LDA predicts that SbTaAs2I2 (P3m1) (at 4 GPa) has a DOS near EF (about ±0.2 eV) of 0.739 states/eV per atom.
PBE+D3(BJ) predicts that rhombohedral Ga₄TeSe₂S (#160) has an a-axis lattice constant of 3.814 Å, a c lattice constant of 47.47 Å, a mass per unit volume of 4.968 g/cm^3, an average distance from each atom to its closest neighbor of 2.466 Å, a minimum first-shell distance around Ga of 2.413 Å and a d_max from Ga to its first coordination shell of 2.609 Å.